Computed values

Task: estimate the r2SCAN on HSE06 geometries result for the Fe–F complex (Fe_Ga–F_i) in gallium nitride (charge -1, spin 5/2, about Cs symmetry, nucleus: Ga with 4 N at 1.90 to 1.96 Å, 3.2 Å from the atom with the most spin, mean of 2 alike).
Answer: CQ(⁶⁹Ga) -9.53 MHz and net unpaired spin inside the atomic Voronoi polyhedron 0.008 electrons

Q: What does DD-PBE0 on HSE06 geometries give for the Sn–Zn complex (SnGa–ZnGa) in IGZO (P2/m) (Ga and Zn ordered in rows, charge +1, spin 1/2, about C1 symmetry, nucleus: Ga with 5 O at 1.85 to 2.15 Å, 1.94 Å from the atom with the most spin)?
A: The CQ(⁶⁹Ga) is 19.4 MHz and the net unpaired spin inside the atomic Voronoi polyhedron is -0.010 electrons.

Q: What does r2SCAN on HSE06 geometries give for Al on Ge's site next to Ga on Ge's site in rutile GeO2 (P42/mnm) (charge -1, spin 1/2, about Cs symmetry, nucleus: Ga with 6 O at 1.89 to 2.05 Å, part of the defect, 2.05 Å from the atom with the most spin)?
A: The CQ(⁶⁹Ga) is -12.7 MHz and the net unpaired spin inside the atomic Voronoi polyhedron is -0.006 electrons.

Task: estimate the DD-PBE0 on HSE06 geometries result for an Ir-for-Ga substitution (IrGa) in β-gallium(III) oxide (C2/m) (charge +2, spin 1, on the Ga site with 6 O at a mean 2.00 Å, about Cs symmetry, nucleus: Ga with 4 O at 1.82 to 1.90 Å, 3.41 Å from the atom with the most spin, mean of 2 alike).
Answer: CQ(⁶⁹Ga) 25.2 MHz and net unpaired spin inside the atomic Voronoi polyhedron 0.000 electrons